Formula & Space group & Case & Theory & Remark & Surface energy γ [J/m2] & experimental value \\
\hline
Fe(001) slab & Fm-3m & film 3.4 angstroms in thickness & DFT (r2SCAN) & doubtful & 0.59 & Fe (Im-3m): mean surface energy 1.95 J/m² (in ultra high vacuum or helium) \\
t-HfO$_{2}$(100) slab & - & film 3.6 angstroms in thickness & SevenNet-l3i5 (machine-learned potential) & - & 0.86 & - \\
hexagonal close-packed Rh(10-11) slab & - & film 8.2 angstroms in thickness & MEAM (force field) & - & 2.75 & - \\
CdPbSeTe(11-20) slab & R3m & film 8.5 angstroms in thickness & rev-vdW-DF2 & - & 0.36 & - \\
NaYF4 & R-3m & (11-20) surface, 5.7 Å film & DFT (LDA) & - & 0.70 & - \\
MnP-type IrSi(001) slab & - & film 9.4 angstroms in thickness & DFT-PBEsol & - & 2.49 & - \\
Ti2SiGe & P21/m & (010) surface, 3.6 Å film & DFT-PBEsol & - & 1.95 & - \\
PtMo(001) slab & Pmma & film 19.7 angstroms in thickness & PET-OMat-S (machine-learned potential) & - & 2.02 & - \\
AlGa$_{4}$Sb$_{5}$(100) slab & Imm2 & film 8.8 angstroms in thickness & DFT (r2SCAN) & - & 0.59 & - \\
TiO2(B) & C2/m & (001) surface, 12.4 Å film & DFT (LDA) & - & 0.74 & TiO2 (rutile, P42/mnm): mean surface energy 2.2 J/m² (anhydrous surface) \\
CuCo(10-10) slab & P-3m1 & film 4.3 angstroms in thickness & DFT-PBE & doubtful: it includes the strain energy of another functional's geometry & 2.34 & - \\
α-Hf(0001) slab & - & film 7.6 angstroms in thickness & DFT-PBEsol & doubtful: it includes the strain energy of another functional's geometry & 1.95 & - \\
MoZnBa$_{2}$O$_{6}$(110) slab & Fm-3m & film 8.7 angstroms in thickness & DFT-PBEsol & doubtful: it includes the strain energy of another functional's geometry & 1.04 & - \\
Ga$_{6}$P$_{3}$Sb$_{2}$As(100) slab & C2 & film 6.1 angstroms in thickness & PET-OMAD-S (machine-learned potential) & - & 0.62 & - \\
ZnHgSSe(11-20) slab & R3m & film 8.3 angstroms in thickness & MACE-MPA-0 (machine-learned potential) & - & 0.22 & - \\
InSc$_{2}$N$_{3}$(010) slab & Immm & film 9.1 angstroms in thickness & DFT-PBEsol & - & 1.11 & - \\
ScInN2 & I41/amd & (001) surface, 6.8 Å film & optB86b-vdW & doubtful: it includes the strain energy of another functional's geometry & 1.22 & - \\
Li3N-type Na$_{3}$N(11-20) slab & - & film 8.9 angstroms in thickness & RPBE+D3 & doubtful: it includes the strain energy of another functional's geometry & 0.56 & - \\
MoSiC$_{2}$(11-20) slab & P3m1 & film 6.2 angstroms in thickness & DFT (r2SCAN) & - & 1.99 & - \\
Al$_{2}$NP(11-20) slab & R3m & film 10.3 angstroms in thickness & MACE-MPA-0 (machine-learned potential) & - & 0.54 & - \\
C1b MnNiSb(110) slab & - & film 8.2 angstroms in thickness & DFT-PBEsol & - & 1.44 & - \\
chalcopyrite MgSiN2 & I-42d & (110) surface, 9.8 Å film & DFT-PBEsol & doubtful: it includes the strain energy of another functional's geometry & 2.18 & - \\
Ga$_{2}$InB$_{2}$P$_{5}$(100) slab & I-4m2 & film 5.4 angstroms in thickness & DFT-PBEsol & - & 0.94 & - \\
NaMnF4 & P21/c & (001) surface, 8.4 Å film & MACE-MPA-0 (machine-learned potential) & - & 0.41 & - \\
Ru$_{2}$NbTi(110) slab & P4/mmm & film 6.5 angstroms in thickness & DFT (r2SCAN) & doubtful: it includes the strain energy of another functional's geometry & 2.41 & - \\
NiW$_{2}$(100) slab & I4/mmm & film 8.0 angstroms in thickness & RPBE & - & 2.48 & - \\
Al$_{3}$As$_{2}$Sb(11-20) slab & P3m1 & film 10.3 angstroms in thickness & vdW-DF2 & doubtful: it includes the strain energy of another functional's geometry & 0.62 & - \\
AlIn$_{2}$P$_{2}$As(11-20) slab & P3m1 & film 4.2 angstroms in thickness & RPBE & doubtful: it includes the strain energy of another functional's geometry & 0.39 & - \\
In$_{3}$NPSb(11-20) slab & P3m1 & film 8.1 angstroms in thickness & DFT (r2SCAN) & doubtful: it includes the strain energy of another functional's geometry & 0.27 & - \\
PbSi$_{4}$Ge$_{5}$(100) slab & I-4m2 & film 6.1 angstroms in thickness & DFT-PBE & doubtful: the cells may differ in a second way, such as a distortion that only some of them made, so their differences needn't come from the stated change & 0.76 & - \\
IrO2 & P42/mnm & (100) surface, 11.2 Å film & DFT-PBEsol & - & 2.25 & - \\
C49-TiSi$_{2}$(001) slab & - & film 7.1 angstroms in thickness & SevenNet-0 (machine-learned potential) & - & 1.41 & - \\